First-principles data

CuTiGe in Pnma, (010) surface, 3.8 Å film by DFT-PBEsol → near-Fermi-level density of states (DOS, window half-width ≈ 0.2 eV) 0.999 states/eV per atom
TiIrAu, (100) surface slab, about 13 Å thick (on the ordered crystal's own axes) by WC → near-Fermi-level density of states (DOS, window half-width ≈ 0.2 eV) 0.823 states/eV per atom
Hf2Zr2TiN5 in I4mm by r2SCAN+SOC → near-Fermi-level density of states (DOS, window half-width ≈ 0.2 eV) 0.352 states/eV per atom
Mg3YCu3, (0001) surface slab, about 9 Å thick (on the ordered crystal's own axes), with Zn for the outermost Mg by HSE12s → near-Fermi-level density of states (DOS, window half-width ≈ 0.2 eV) 0.353 states/eV per atom
tetragonal UIr2Ge2(100) in No. 129, 4.1 Å film by DFT-HSE06 (remark: not the ground state) → near-Fermi-level density of states (DOS, window half-width ≈ 0.2 eV) 0.299 states/eV per atom, near-EF spin polarization -10.05 %
CaAuIn2 in Cmcm, (110) surface, 8.4 Å film by DFT-r2SCAN → near-Fermi-level density of states (DOS, window half-width ≈ 0.2 eV) 0.415 states/eV per atom
tetragonal PtSn4(100) in No. 125, 9.7 Å film by DFT (LDA) → near-Fermi-level density of states (DOS, window half-width ≈ 0.2 eV) 0.420 states/eV per atom
hexagonal TaIrCo in No. 194 by DFT-PBEsol → near-Fermi-level density of states (DOS, window half-width ≈ 0.2 eV) 0.725 states/eV per atom
WPt2, (010) surface slab, about 8 Å thick, with Pd for the outermost Pt by DFT-r2SCAN → near-Fermi-level density of states (DOS, window half-width ≈ 0.2 eV) 0.923 states/eV per atom
monoclinic BaCaZn in No. 12 by HSEsol → near-Fermi-level density of states (DOS, window half-width ≈ 0.2 eV) 0.936 states/eV per atom
hexagonal Ti3Mo3Ge2Si(10-10) in No. 189, 18.1 Å film by DFT-r2SCAN → near-Fermi-level density of states (DOS, window half-width ≈ 0.2 eV) 0.710 states/eV per atom
Hf4NO in P21/c, (001) surface, 14.0 Å film by DFT-HSE06 → near-Fermi-level density of states (DOS, window half-width ≈ 0.2 eV) 0.493 states/eV per atom
tetragonal Y2RuNi(110) in No. 123, 4.7 Å film by DFT-HSE06 (remark: doubtful) → near-Fermi-level density of states (DOS, window half-width ≈ 0.2 eV) 0.550 states/eV per atom
BaZn2InSn in P4/nmm by DFT-HSE06 → near-Fermi-level density of states (DOS, window half-width ≈ 0.2 eV) 0.287 states/eV per atom
Mo2CrRuN4 in P3m1, (11-20) surface, 5.6 Å film by r2SCAN+rVV10 → near-Fermi-level density of states (DOS, window half-width ≈ 0.2 eV) 0.551 states/eV per atom
rhombohedral MnPdS2(10-10) in No. 166, 5.4 Å film by DFT-PBEsol → near-Fermi-level density of states (DOS, window half-width ≈ 0.2 eV) 0.566 states/eV per atom, near-EF spin polarization 3.81 %, largest on-site spin moment 2.330 Bohr magnetons
Sc2ZnAl2 in P4/mbm, (100) surface, 13.1 Å film by DFT-r2SCAN → near-Fermi-level density of states (DOS, window half-width ≈ 0.2 eV) 0.737 states/eV per atom
hexagonal Sc3PdAl3Si2 in No. 189 by DFT-r2SCAN → near-Fermi-level density of states (DOS, window half-width ≈ 0.2 eV) 0.379 states/eV per atom
orthorhombic CrRh2(010) in No. 63, 6.8 Å film by DFT (LDA) → near-Fermi-level density of states (DOS, window half-width ≈ 0.2 eV) 1.575 states/eV per atom
HfZrTaSe6 in R3, sheet, 1 layer by r2SCAN+D3(BJ) → near-Fermi-level density of states (DOS, window half-width ≈ 0.2 eV) 0.423 states/eV per atom
tetragonal MnFeAl in No. 107 by DFT-r2SCAN (remark: doubtful) → near-Fermi-level density of states (DOS, window half-width ≈ 0.2 eV) 0.853 states/eV per atom, average electron speed at the Fermi level 2.199 10⁵ m/s, near-EF spin polarization 10.07 %, largest on-site spin moment 2.431 Bohr magnetons
rhombohedral SrNiGe2(11-20) in No. 166, 8.0 Å film by DFT-PBEsol → near-Fermi-level density of states (DOS, window half-width ≈ 0.2 eV) 0.607 states/eV per atom
tetragonal Sc4PtIn3(110) in No. 123, 6.8 Å film by AM05 (remark: doubtful) → near-Fermi-level density of states (DOS, window half-width ≈ 0.2 eV) 0.907 states/eV per atom
LaPdZnGa2 in I-4m2 by HSE12s → near-Fermi-level density of states (DOS, window half-width ≈ 0.2 eV) 0.523 states/eV per atom
La2Cu6P3 in P-62m, (10-10) surface, 18.5 Å film by BEEF-vdW → near-Fermi-level density of states (DOS, window half-width ≈ 0.2 eV) 0.424 states/eV per atom
orthorhombic CuPSe(001) in No. 62, 5.4 Å film by DFT-r2SCAN (remark: doubtful) → near-Fermi-level density of states (DOS, window half-width ≈ 0.2 eV) 0.370 states/eV per atom
rhombohedral Au2Cu3InSn6(11-20) in No. 148, 7.5 Å film by HSE12s → near-Fermi-level density of states (DOS, window half-width ≈ 0.2 eV) 0.356 states/eV per atom
AuCuZn2 in Pmmn, (100) surface, 6.6 Å film by DFT-PBEsol (remark: doubtful) → near-Fermi-level density of states (DOS, window half-width ≈ 0.2 eV) 0.379 states/eV per atom
Hf2CuGe, (010) surface slab, about 8 Å thick (on the ordered crystal's own axes), with Ni for the outermost Cu by DFT-r2SCAN → near-Fermi-level density of states (DOS, window half-width ≈ 0.2 eV) 0.662 states/eV per atom
MgIrRhAl in F-43m, (110) surface, 8.5 Å film by HSE12s (remark: doubtful) → near-Fermi-level density of states (DOS, window half-width ≈ 0.2 eV) 0.408 states/eV per atom
monoclinic NiAuSn4(001) in No. 14, 13.2 Å film by DFT-HSE06 (remark: doubtful) → near-Fermi-level density of states (DOS, window half-width ≈ 0.2 eV) 0.452 states/eV per atom
Ca3PdCu, (010) surface slab, about 8 Å thick (on the ordered crystal's own axes), with Ba for the outermost Ca by DFT-PBEsol → near-Fermi-level density of states (DOS, window half-width ≈ 0.2 eV) 0.577 states/eV per atom